interstitially incorporated Pb in amorphous Al₂O₃, averaged over the lowest-energy site in each cell
functional: HSE06 on r2SCAN geometries
remark: not checked against measurements; a learned potential made the glass
(+4/+2) defect level above the top of the valence band: 0.40 eV